Calculated properties

formula & space group & system & theory & remark & result \\
\hline
h-BN & P63/mmc & Al on B's site, at the measured lattice, charge -1, spin 1/2, about Cs symmetry, nucleus: B with 3 N at 1.49 to 1.50 Å, with the most spin & DD-PBE0 on HSE06 geometries & this charge is never the stable one & isotropic hyperfine parameter a for ¹¹B 48.7 MHz; ¹¹B anisotropic hyperfine constant b (A∥ = a + 2b) 20.7 MHz; C$_{Q}$(¹¹B) 1.46 MHz; spin-up minus spin-down electron count in the atom's Voronoi cell 0.330 electrons \\
wurtzite gallium nitride & #186 & (B$_{\mathrm{Ga}}$ + In$_{\mathrm{Ga}}$) complex, charge +1, spin 1/2, about C1 symmetry, nucleus: B with 3 N at 1.51 to 1.54 Å, part of the defect, 2.78 Å from the atom with the most spin & HSE06 & in a test radical the isotropic part was over 25% off the all-electron value & isotropic hyperfine parameter a for ¹¹B -0.08 MHz; ¹¹B anisotropic hyperfine constant b (A∥ = a + 2b) 0.68 MHz \\